Crystal; Space group; Method; V/N [Å³/atom]
VN2; I4/mcm, No. 140; r2SCAN; 8
IrB; P-6m2; r2SCAN; 11